First-principles data

Formula	Symmetry	Functional	Result
Sc6SbSe3	P21/m	r2SCAN	electrons per atom (filled shells, Se 4p) 4.7; band centre from the Fermi level (filled shells, Se 4p) -5.06 eV
AgInGa	Pmmm	r2SCAN	electrons per atom (filled shells, Ag 4d) 9.7; band centre from the Fermi level (filled shells, Ag 4d) -5.49 eV; electrons per atom (filled shells, In 5s) 1.2; band centre from the Fermi level (filled shells, In 5s) -5.65 eV; electrons per atom (filled shells, In 5p) 2.1; band centre from the Fermi level (filled shells, In 5p) -3.42 eV
Y4Cu2Ga5	P2/m, #10	r2SCAN	electrons per atom (filled shells, Y 4d) 2.1; band centre from the Fermi level (filled shells, Y 4d) -2.21 eV; electrons per atom (filled shells, Cu 3d) 9.7; band centre from the Fermi level (filled shells, Cu 3d) -3.44 eV; electrons per atom (filled shells, Ga 4s) 1.2; band centre from the Fermi level (filled shells, Ga 4s) -6.26 eV
C8H10Br2N6Zn	P-1	r2SCAN+rVV10	electrons per atom (filled shells, H 1s) 0.6; band centre from the valence band top (filled shells, H 1s) -6.68 eV; electrons per atom (filled shells, Br 4p) 5.7; band centre from the valence band top (filled shells, Br 4p) -1.12 eV
Y6Au2S	P21/c	r2SCAN	electrons per atom (filled shells, Y 4d) 2.0; band centre from the Fermi level (filled shells, Y 4d) -1.72 eV; electrons per atom (filled shells, Au 5d) 9.5; band centre from the Fermi level (filled shells, Au 5d) -5.12 eV; electrons per atom (filled shells, S 3p) 4.6; band centre from the Fermi level (filled shells, S 3p) -5.06 eV
CaAg2Au4Sn	R-3m	r2SCAN	electrons per atom (filled shells, Sn 5p) 3.0; band centre from the Fermi level (filled shells, Sn 5p) -4.00 eV
hexagonal perovskite Ba3ZnRu2O9	-	r2SCAN	electrons per atom (filled shells, Ba 5p) 5.9; band centre from the valence band top (filled shells, Ba 5p) -11.15 eV; electrons per atom (filled shells, Zn 3d) 9.9; band centre from the valence band top (filled shells, Zn 3d) -5.08 eV; electrons per atom (filled shells, Ru 4d) 5.6; band centre from the valence band top (filled shells, Ru 4d) -4.08 eV
Ba4AgGa5Se12	P-4, #81	r2SCAN+rVV10	electrons per atom (filled shells, Ga 4p) 1.8; electrons per atom (filled shells, Se 4p) 4.8; band centre from the valence band top (filled shells, Se 4p) -2.06 eV
Cu3Au7Al2	P-1, #2	r2SCAN	electrons per atom (filled shells, Cu 3d) 9.8; band centre from the Fermi level (filled shells, Cu 3d) -2.67 eV; electrons per atom (filled shells, Au 5d) 9.7; band centre from the Fermi level (filled shells, Au 5d) -4.99 eV; electrons per atom (filled shells, Al 3p) 2.5; band centre from the Fermi level (filled shells, Al 3p) -4.40 eV
Tutton salt (NH4)2Ni(SO4)2·6H2O	-	r2SCAN+U+rVV10	electrons per atom (filled shells, N 2p) 4.2; band centre from the valence band top (filled shells, N 2p) -6.94 eV; electrons per atom (filled shells, H 1s) 0.4; band centre from the valence band top (filled shells, H 1s) -7.15 eV; electrons per atom (filled shells, Ni 3d) 8.2; band centre from the valence band top (filled shells, Ni 3d) -1.68 eV
ZrCo6Al5	Cmmm, #65	r2SCAN	electrons per atom (filled shells, Zr 4d) 3.3; band centre from the Fermi level (filled shells, Zr 4d) -3.05 eV; electrons per atom (filled shells, Co 3d) 8.0; band centre from the Fermi level (filled shells, Co 3d) -2.02 eV; electrons per atom (filled shells, Al 3p) 2.4; band centre from the Fermi level (filled shells, Al 3p) -4.04 eV
Ra3Sc2AmO9	P-3m1, #164	r2SCAN	electrons per atom (filled shells, O 2p) 5.0; band centre from the valence band top (filled shells, O 2p) -2.04 eV
MgNiTi2O6	R3, #146	r2SCAN+U	electrons per atom (filled shells, Ni 3d) 8.2; band centre from the valence band top (filled shells, Ni 3d) -2.30 eV; electrons per atom (filled shells, Ti 3d) 1.9; band centre from the valence band top (filled shells, Ti 3d) -3.09 eV; electrons per atom (filled shells, O 2p) 5.1; band centre from the valence band top (filled shells, O 2p) -2.44 eV
BiNi2ScO6	R3, #146	r2SCAN+U	electrons per atom (filled shells, Sc 3d) 1.1; band centre from the valence band top (filled shells, Sc 3d) -3.10 eV; electrons per atom (filled shells, O 2p) 5.0; band centre from the valence band top (filled shells, O 2p) -2.70 eV
C12H32Cl2CuN4O8	P-1, #2	r2SCAN+rVV10	electrons per atom (filled shells, C 2p) 3.0; band centre from the valence band top (filled shells, C 2p) -5.45 eV; electrons per atom (filled shells, O 2p) 4.7; band centre from the valence band top (filled shells, O 2p) -4.20 eV; electrons per atom (filled shells, Cl 3p) 1.4; band centre from the valence band top (filled shells, Cl 3p) -8.73 eV
CuNi3S8	R-3, #148	r2SCAN	electrons per atom (filled shells, Cu 3d) 9.6; band centre from the Fermi level (filled shells, Cu 3d) -2.54 eV; electrons per atom (filled shells, Ni 3d) 8.5; band centre from the Fermi level (filled shells, Ni 3d) -3.07 eV; electrons per atom (filled shells, S 3p) 4.4; band centre from the Fermi level (filled shells, S 3p) -4.79 eV